Q: What does LDA give for an atomically thin sheet of TiP2O6F2 (P-3) (2 ML)?
A: The calculated Eg (direct) is 3.162 eV.